With rVV10, we obtain for orthorhombic GeS (space group Pnma, No. 62) (remark: doubtful) an electron effective mass of 0.32 electron masses.
Calculations on α-GaPO4 (space group P3121) with GGA-PBEsol yield an electron effective mass of 0.50 electron masses.
With PW91, we obtain for an ultrathin sheet of BN (space group P6̄m2, No. 187) (3 layers thick) an electron effective mass of 0.53 electron masses.
With LDA, we obtain for Al₃GaTe₂SeS (space group P3m1, No. 156) an electron effective mass of 0.43 electron masses.
With r²SCAN, we obtain for BaSr4Ta2Nb2O15 (space group P3m1) an electron effective mass of 0.84 electron masses.
Calculations on In₂Al₂BAs₅ (space group Cm, No. 8) with GGA-PBEsol yield an electron effective mass of 0.08 electron masses.
Calculations on β-PbO with r2SCAN+rVV10 yield an electron effective mass of 0.34 electron masses.
With PBE+D3, we obtain for a sheet of Sn3ZnO4 (space group Amm2) (1 layer) an electron effective mass of 0.66 electron masses.